According to r2SCAN+rVV10 on rev-vdW-DF2 geometries, an ordered monolayer of the carboxylic acid C12H25NO2 (R-COOH → RCOO* + ½ H2, R = 11-aminoundecyl) on clean Rh(111) (4.6 molecules per nm², 2 per cell) (remark: not checked against measurements) has a ΔE_rxn per molecule (vs uncoated surface + gas, negative if favourable) of -2.01 eV and a work function Φ of the uncoated substrate of 5.25 eV.
According to DD-PBE0 on HSE06 geometries, B on N's site next to Si on B's site in h-BN (space group P63/mmc) (at the measured lattice, charge 0, spin 1/2, about Cs symmetry) has a net spin magnetization summed over all B sites of 0.66 electrons, a net spin magnetization summed over all N sites of 0.22 electrons and a net spin magnetization summed over all Si sites of 0.12 electrons.
According to r2SCAN ΔSCF, an O atom (of a hydroxyl; neighbours Ga at 1.88 Å (which has 5 O), Ga at 2.09 Å (5 O); H at 0.990 Å; 0.99 Å from the defect) at interstitial H (charge -1; as a hydroxyl; nearest metals Zn at 2.3 Å, Ga at 2.3 Å, Ga at 2.4 Å, Ga at 2.7 Å and Ga at 3.0 Å) in amorphous Ga-Zn-O with Ga:Zn = 5:1 (remark: a learned potential made the glass; metals trap two of the electrons; includes a lasting rearrangement of the glass; without the cell's charged background, about 0.2 eV higher per unit of positive charge) has an EB(O 1s) − ⟨EB(O 1s, defect-free film)⟩ of 1.07 eV.
According to ωB97M-V/SMD//B3LYP-D4, HF/HCl-mediated aqueous cleavage of the B-O bond, borosilicate glass cluster model B(OH)F-OSi(OH)3 (3 further explicit waters, etchant at 1 mol/L, its parts already together, associative path) (remark: this method missed its lab check; no saddle was found, so a constrained structure stands in for it) has a Gibbs free energy of TS3 (B-O bond cleavage and H transfer) relative to the separated reactants at 25 °C of 17.4 kJ/mol.
At the DFT (r2SCAN) level, cleavage through a sheet of Sn on Cu sites in the (111) plane of Cu (space group Fm-3m) (2.01 Sn per nm² or 1 per 9 primitive cells of the plane, neutral cell, cut between atomic planes 2.06 Å apart) (remark: not checked against measurements) shows an ideal work of separation to form two relaxed surfaces of 2.64 J/m².
At the harmonic transition-state theory on rev-vdW-DF2 level, the dissociation of adsorbed AlH(CH3)2 into adsorbed Al(CH3)2 and adsorbed H on the Al-terminated (100) surface of RuAl precovered with 2.5 ethylcyclopentadienyl (EtCp) per nm² (1.61 nm² cell) (remark: this method missed its lab check on clean surfaces' barriers; the layer rearranges into a higher form than its reference, and a lower one may exist; the search may have missed a lower arrangement of the layer) shows a base-10 logarithm of the forward reaction rate constant in s⁻¹ at 200 °C of -1.6, a base-10 logarithm of the forward reaction rate constant in s⁻¹ at 300 °C of 1.0, a base-10 logarithm of the forward reaction rate constant in s⁻¹ at 400 °C of 2.8 and a base-10 logarithm of the reaction probability per incident gas molecule at 300 °C, if not blocked by the layer of -8.4.
According to r2SCAN on r2SCAN+rVV10 geometries, a free-standing Hf0.5Zr0.5O2 slab (parent phase: tetragonal P42/nmc, orientation: (001), cation layers: 6) (indexed on a 3.6 × 3.6 × 5.2 Å cell, Hf and Zr in alternate planes, with 2 × (O replaced by NH) on each face per 26 Å² cell) (remark: not checked against measurements; the bare film is only metastable; it may have no barrier to the lower form; only metastable) has a reaction energy relative to the bare film per O replaced by NH, with NH3 consumed and H2O released (negative if favorable) of 1.177 eV.
According to r2SCAN on HSE06 geometries, Co at the Y position (CoY) in cubic Y2O3 (charge +2, spin 3, on the Y site with 6 O at a mean 2.28 Å, about C1 symmetry, nucleus: O with 1 Co at 1.84 Å and 3 Y at 2.45 to 2.64 Å, 1.84 Å from the atom with the most spin) (remark: a lower, rearranged state exists) has a quadrupolar coupling constant χ of oxygen-17 of -2.38 MHz and an integrated spin magnetization in the atom's Voronoi volume of 0.519 electrons.
According to r2SCAN+rVV10//rev-vdW-DF2, the reaction MoCp2Cl2* → MoCpCl2* + (Cp)* on Mo(110) precovered with 9.1 NH per nm² (1.75 nm² cell) (remark: the same calculation in rev-vdW-DF2 missed its lab check on clean surfaces' barriers; the layer rearranges into a higher form than its reference, and a lower one may exist; an adsorbed state may be short-lived; the layer has a lower arrangement that the search missed; only an estimate, as no saddle converged) has an activation energy (Ea) relative to the adsorbed reactant state of 0.46 eV.
At the DFT (r2SCAN) level, a free-standing 0.52 nm thick (0001) film of Pt2Al3 (space group P-3m1) (5 atomic layers, both faces Al-terminated and cut 0.97 Å above the next Pt layer, 300 K, current along [11-20]) (remark: not checked against measurements) shows a G_ball/W (ΔEF = -0.2 eV) of 4.15 G₀/nm, a G_ball/W (ΔEF = -0.1 eV) of 4.95 G₀/nm, a G_ball/W (ΔEF = +0.1 eV) of 3.30 G₀/nm and a G_ball/W (ΔEF = +0.2 eV) of 2.65 G₀/nm.
According to DFT (r2SCAN), an O atom (bonded to 2 Ga and 1 Zn; to 2 Ga and 2 Zn without the defect; 2.99 Å from the defect) at an O vacancy (charge 0; the missing O was bonded to 2 Ga and 1 Zn; nearest metals Ga at 1.4 Å, Ga at 1.6 Å, Zn at 2.4 Å, Ga at 3.1 Å and Ga at 3.3 Å) in amorphous Ga-Zn-O with Ga:Zn = 2:1 (remark: not checked against measurements; a learned potential made the glass; with the core hole its sign may differ) has a ΔEB(O 1s, initial state) with respect to the pristine-film O average of -0.63 eV and an initial-state O 1s core-level shift (CLS) from the same atom's binding energy in the pristine structure of -0.21 eV.
At the TASK on r2SCAN geometries level, heavily doped ZnSe (F-43m) with 1.56% substitution of Zn by Al ([Al] = 3.4×10²⁰ cm⁻³) (periodic array of neutral dopants, at the undoped r2SCAN lattice, no spin-orbit coupling) (remark: the same calculation in HSE06 missed its lab check) shows a computed carrier-induced bandgap shift at matched electron density (undoped host, uniform neutralising background) of -0.018 eV, a shift of the absorption edge to higher energy in the dopant-free host with the same number of extra electrons in jellium of 0.831 eV, an optical effective mass of the undoped host with the same number of electrons added in a jellium background of 0.320 m_0 and an unscreened plasma energy ħω_p of the undoped host at the same electron density in jellium of 1.22 eV.
At the HSE06 on r2SCAN geometries level, the recoil ejection of HfF2 from the surface of hydroxylated monoclinic HfO2(-111) surface (terminal OH 2.3 nm⁻², bridging OH 2.3 nm⁻²) after OH-to-F substitution of 3.1 nm⁻² (kick along the outward normal to the group HfF2 as a whole with ligands that it shared with its neighbours, which has 5 Hf-O and 1 F-Hf bonds to the surface and whose Hf lies 1.85 Å below the highest atom, 1.31 nm² cell at 0 K) (remark: not checked against measurements) shows an energy to remove a neutral HfF2 fragment to infinity without any relaxation of 17.98 eV.
At the DD-r2SCAN level, a substitutional Pt dopant adjacent to a substitutional Sb dopant (PtSi–SbSi) in diamond cubic Si (space group Fd-3m) (net spin 0 μB at charge +1 and 1 μB at charge 0) shows a (1+/0) CTL above the VBM of 0.53 eV and a (1+/0) CTL below the CBM of 0.61 eV.
At the DD-PBE0 on HSE06 geometries level, P at the Si position adjacent to a vacant Zr site (PSi–VZr) in ZrSiO4 (space group I41/amd) (charge 0, spin 1/2, about C1 symmetry, nucleus: Si with 4 O at 1.63 Å, 3.46 Å from the atom with the most spin) (remark: this charge is never the stable one; the isotropic part lacks core polarization) shows a ²⁹Si isotropic hyperfine coupling constant of 1.04 MHz and an anisotropic part b of the silicon-29 hyperfine interaction (where A∥ = a + 2b) of -0.39 MHz.
At the PBEsol on r2SCAN geometries level, migration of the Zn interstitial in TiSi2 (space group Cmcm) (axes a < c < b) (remark: not checked against measurements) shows an activation energy for migration in the [100] direction of 1.61 eV, a barrier to migration parallel to the (010) plane of 1.65 eV, an activation energy for migration in three dimensions of 2.48 eV and a solution energy at the highest saddle point, relative to bulk Zn of 5.24 eV.
At the DFT (r2SCAN) level, an H atom (neighbours Zn at 1.60 Å (which has 3 O), Zn at 1.72 Å (4 O); nearest O at 2.66 and 2.70 Å) at interstitial H (charge -1; as H on metal; nearest metals Zn at 1.6 Å, Zn at 1.7 Å, In at 3.1 Å, In at 3.4 Å and Zn at 3.4 Å) in In-Ga-Zn oxide (amorphous, 5:1:6 metal atomic ratio) (remark: such values missed their lab check, which had only other elements; a learned potential made the glass; usually not the lowest form at this charge; includes a lasting rearrangement of the glass) shows a C_Q(²H) of 0.068 MHz and an EFG asymmetry parameter η of 0.46.
According to ωB97X-D3(BJ), the gas-phase protolysis SiH2Cl2 + HBr → SiHBrCl2 + H2 has an entropy change of the reaction at 298 K and 1 bar of -20.2 J/(mol K) and a ΣZPE(products) − ΣZPE(reactants) of -7.8 kJ/mol.
At the DFT (PBEsol) level, NiSi2 (space group Fm-3m) (fluorite-type structure, in shear on (111) along [11-2], other stresses relaxed) (remark: not checked against measurements) shows an engineering shear strain at peak shear stress of 25.6 %.
According to CCSD(T) with measured sublimation enthalpies and rev-vdW-DF2's formation energy of the solid, the reaction TaH3Cp2(g) + 2 SiH3CH3(g) → TaSi2(s) + 2 CpH(g) + 2/3 CH3CCH(g) + 31/6 H2(g) has a reaction enthalpy at 298 K of 1.72 eV.
At the DFT (r2SCAN) level, Cl occupying the oxygen site in amorphous 1:1:4 In-Ga-Zn oxide (mean over sites) (remark: a learned potential made the glass; not checked against measurements; the sites that gave a value needn't be typical) shows a Fermi level, counted upwards from the conduction band minimum, at which the ion takes two electrons and parts into a neutral O vacancy and a distant ion (charge +1) of 0.49 eV.
At the r2SCAN on HSE06 geometries level, Be at the Ga position adjacent to Ca at the Ga position (BeGa–CaGa) in hexagonal GaN (charge -1, spin 1/2, about C1 symmetry, nucleus: Ga with 4 N at 1.94 to 1.96 Å, 4.46 Å from the atom with the most spin) (remark: the sign means little, as η is near 1) shows an e²qQ/h for ⁶⁹Ga of -3.26 MHz.
According to r2SCAN+rVV10, initially bare (110)-oriented rutile GeO2 after replacement of 1.9 × 10¹⁴ O atoms/cm² with 2 F per atom removed (1.07 nm² cell) (remark: sensitive to the slab's thickness) has a mean Bader charge before modification of surface Ge bonded to 1 F of the added atoms of 2.54 e, a ⟨q_Bader⟩ after modification, surface Ge coordinated by 1 added F of 2.61 e, an average backbond length to O before the modification for surface Ge bound to 1 of the added F (intact backbonds only) of 1.907 Å and a mean bond distance from surface Ge carrying 1 added F to its back-bonded O neighbours, intact bonds, after modification of 1.895 Å.
At the ωB97M-V//r2SCAN+rVV10 level, the ligand transfer F* + Hacac → acac* + HF, which hands acac to a top Sc atom (originally bonded to 6 F) on ScF3(100) surface at a six-coordinate site (1.62 nm² cell) (remark: r2SCAN+rVV10 missed its lab check on barriers; a higher saddle may lie on the way; a lower path may exist; the barrier may be largely the molecule's release from another site; the saddle covers only part of the step) shows an activation barrier relative to the adsorbed state of 0.72 eV, an energy of the TS referenced to the separated reactants of -1.21 eV and a reverse reaction barrier with the products still adsorbed of 0.09 eV.